Within PBEsol on r2SCAN geometries, Sb on Si's site in Ni2Si (Pnma) (rich limits set by the pure elements or spontaneous vacancies, ignoring other compounds) (remark: not checked against measurements) is found to have a dissolution energy of Sb from bulk Sb (Ni-rich) of 0.33 eV and a dissolution energy of Sb from bulk Sb (Si-rich) of 2.20 eV.
P at an interstitial site in TiAl3 (I4/mmm, No. 139) (lowest-energy configuration, first shell of P: 5 Al + 4 Ti, host Al no longer on lattice sites, P chemical potential from P2 gas) was studied in RPBE on rescaled r2SCAN geometries (remark: not checked against measurements), where its solution energy E_sol excluding zero-point energy equals 0.83 eV and its dissolution energy with r2SCAN zero-point correction equals 0.86 eV.
Substitutional Ni on the C site in MoC (P-6m2, No. 187) (rich limits from the elemental reference phases or the onset of spontaneous vacancy formation, neglecting secondary compound phases) was studied in RPBE on r2SCAN geometries (remark: not checked against measurements), where its dissolution energy of Ni from bulk Ni (Mo-rich) equals 4.24 eV and its dissolution energy of Ni from bulk Ni (C-rich) equals 4.60 eV.
Within r2SCAN+rVV10 on r2SCAN geometries, an extra Ti atom in amorphous HfAl2O5 (charge +1, Fermi level at mid-gap, mean over cells' lowest sites) (remark: not checked against measurements; a learned potential made the glass; charge or spin leaves the guest in some cells; the glass settled further in some cells) is found to have a solution energy relative to bulk Ti of 0.13 eV and a solution energy relative to an isolated Ti atom of -4.75 eV.
One Ne atom in ZnSnO3 in non-crystalline form (lowest-energy site in one cell, centered 2.23 Å from the nearest atom of the pristine glass, shortest contact Ne–O 2.47 Å) was studied in rev-vdW-DF2 on r2SCAN+rVV10 geometries (remark: not checked against measurements; a learned potential made the glass; a lower site may be missing), where its ΔE_sol (free gas → dissolved state, negative if exothermic) equals 0.80 eV.
Within HSE06 on r2SCAN geometries, an Ru atom inserted into amorphous TiSi2O6 (q = -1, midgap Fermi level, mean over the most stable site in each supercell) (remark: not checked against measurements; a learned potential made the glass) is found to have a solution energy relative to an isolated Ru atom of -0.08 eV.
Mg on Ti's site in Ti5Si3 (P63/mcm) (the lowest of the inequivalent sites) was studied in RPBE on r2SCAN geometries (remark: not checked against measurements), where its defect formation energy of dissolved Mg, chemical potentials fixed by bulk Mg and bulk Ti equals 1.34 eV.
Within r2SCAN+rVV10, one Kr atom in amorphous Sc2O3 (at one cell's lowest site, centred 1.01 Å from the nearest atom of the undisturbed glass, closest contact Kr to Sc 2.71 Å) (remark: not checked against measurements; a learned potential made the glass; bonds of the glass change) is found to have a ΔE_sol (free gas → dissolved state, negative if exothermic) of 2.96 eV and a vibrational zero-point contribution to the solution energy E_sol of 0.03 eV.
Within optB86b-vdW on r2SCAN geometries, substitutional Zn on the Al site in Ru2Al3 (I4/mmm, No. 139) (lowest-energy inequivalent site, rich limits bounded by the elemental phases or spontaneous vacancy formation, competing compounds not considered) (remark: not checked against measurements) is found to have a dissolution energy of Zn from bulk Zn (Ru-rich) of 0.05 eV and a dissolution energy of Zn from bulk Zn (Al-rich) of 1.16 eV.
Within DFT-r2SCAN, substitutional Mn on the N site in Ta4N3 (I4/mmm, No. 139) (B1-derived structure with ordered vacancies, energetically preferred inequivalent site) (remark: not checked against measurements; the ideal crystal is unstable in this method) is found to have a solution energy of Mn relative to bulk Mn and N2 of 6.77 eV.
Br at a vacancy trap on the Si sublattice of CoSi (P2_13, No. 198) (7 Co and 6 Si around Br, counting Si vacancy formation relative to pure Si, Br supplied by HBr with loss of H2) was studied in PBEsol on rescaled r2SCAN geometries (remark: not checked against measurements), where its solution energy E_sol excluding zero-point energy equals 5.52 eV and its dissolution energy with r2SCAN zero-point correction equals 5.52 eV.
Within DD-PBE0 on r2SCAN geometries, an Zn atom inserted into amorphous La2Si2O7 (charge 0 e, most stable site in each amorphous cell, cell-averaged) (remark: not checked against measurements; a learned potential made the glass) is found to have a solution energy relative to an isolated Zn atom of 0.60 eV.
Substitutional Fe on the C site in TaC (Fm-3m, No. 225) was studied in PBEsol on r2SCAN geometries (remark: not checked against measurements), where its Fe impurity formation energy, referenced to bulk Fe and diamond equals 3.70 eV.
Within DFT-r2SCAN, an La atom inserted into amorphous Ru72B28 (inserted into the largest voids, then relaxed, average over sites) (remark: not checked against measurements; a learned potential made the glass) is found to have a solution energy relative to bulk La of 0.64 eV.
Within optB86b-vdW on r2SCAN geometries, interstitial Ni in VN (P-6m2) (remark: not checked against measurements) is found to have a solution energy of Ni relative to bulk Ni of 7.31 eV.
Ge on Ta's site in TaN (P-6m2) was studied in DFT-r2SCAN (remark: not checked against measurements), where its defect formation energy of dissolved Ge, chemical potentials fixed by bulk Ge and bulk Ta equals 4.92 eV.